formula	symmetry	case	method	result
V-W-Ta compound V₂WTa₂	#166	-	DFT (PBEsol)	calculated band-gap energy 0.00 eV
MnCuGa	P63/mmc	+2.4% biaxial strain in the (11-20) plane	DFT (PBEsol)	cell volume per atom 13.1 Å3/atom